Calculations on K3Ba6BiSb2O3 (space group #12) with HSE06 hybrid DFT yield an average distance from Bi to its 12 nearest neighbors of 3.802 Å and an average distance from Sb to its 12 nearest neighbors of 3.792 Å.

Calculations on Ag8Au2Sn2Bi3Sb (space group #42) with r2SCAN meta-GGA yield an average distance from Bi to its 12 nearest neighbors of 3.137 Å.